Calculated properties

In₃Zr (space group I4/mmm) / r²SCAN / net spin moment: 0.00 μB per atom
PtInSi (space group R-3m) / r²SCAN / net spin moment: 0.00 μB per atom